First-principles data

At the rVV10 level, Sn3S2Se4 [P-3m1, trigonal] (remark: without LO-TO splitting) shows a top optical phonon of 294 cm-1.